Formula  Symmetry  System  Theory  Result
NiAgAl4  P4/mmm, #123  -  GGA-PBEsol  lowest zone-center optical phonon frequency (negative if imaginary) 136.1 cm-1
γ-triphosphorus pentanitride  -  at a pressure of 4 GPa  GGA-PBEsol  lowest zone-center optical phonon frequency (negative if imaginary) 262.9 cm-1; mean κ_lat (T = 300 K) 95.49 W/(m·K); directionally averaged lattice thermal conductivity at 300 K without isotope scattering 95.71 W/(m·K)
LiSr2CuO4  P4/mmm, #123  -  optB86b-vdW  lowest zone-center optical phonon frequency (negative if imaginary) 114.4 cm-1
Ti3Mo5  Fmmm, #69  -  PET-MAD-S 1.6 (machine-learned potential)  lowest zone-center optical phonon frequency (negative if imaginary) 153.9 cm-1
ordered LiNbSe1.5S0.5  P3m1, #156  -  PET-OMAD-S+D3(BJ) (machine-learned potential)  lowest zone-center optical phonon frequency (negative if imaginary) 56.14 cm-1
ZrIrGa5  P4/mmm  -  HSE  lowest zone-center optical phonon frequency (negative if imaginary) 89.32 cm-1
CaCu4Tl  F-43m, #216  -  HSE  lowest zone-center optical phonon frequency (negative if imaginary) 83.53 cm-1
SrCF  C2/m  -  GGA-PBEsol  lowest zone-center optical phonon frequency (negative if imaginary) 77.79 cm-1; mean high-frequency relative permittivity 2.910; directionally averaged long-wavelength refractive index 1.706
Al2PAsO8  Cmmm, #65  -  GGA-PBEsol  lowest zone-center optical phonon frequency (negative if imaginary) 176.7 cm-1
Ga2AlN2As  P3m1, #156  at the lattice parameters of Ga2AlN2P  HSE  lowest zone-center optical phonon frequency (negative if imaginary) 66.00 cm-1
Co3MgC  Pm-3m  on the lattice of Co3ZnC  MACE-MPA-0 (machine-learned potential)  lowest zone-center optical phonon frequency (negative if imaginary) 133.6 cm-1
TlIn3H4Se4  P1, #1  -  rVV10  lowest zone-center optical phonon frequency (negative if imaginary) 31.06 cm-1
In2GaAsPSb  Cm, #8  +1.12% shear deformation between [100] and [010]  PET-MAD-S 1.6 (machine-learned potential)  lowest zone-center optical phonon frequency (negative if imaginary) 54.20 cm-1
CaCuPtSi2  I-4m2, #119  -  HSE12  lowest zone-center optical phonon frequency (negative if imaginary) 94.79 cm-1
Mg2In  Immm, #71  -  r²SCAN  lowest zone-center optical phonon frequency (negative if imaginary) 97.40 cm-1
ordered AgIn0.5Ga0.5Te2  I-4, #82  -  r²SCAN  lowest zone-center optical phonon frequency (negative if imaginary) 29.52 cm-1; mean κ_lat (T = 300 K) 1.919 W/(m·K); phonon thermal conductivity κph in the plane normal to c at 300 K 1.927 W/(m·K); lattice thermal conductivity κL along c at 300 K 1.903 W/(m·K); directionally averaged lattice thermal conductivity at 300 K without isotope scattering 1.926 W/(m·K)